Compound  Space group  Theory  Calculated Eg [eV]
CdAsP  I212121  hybrid DFT (HSE06)  1.16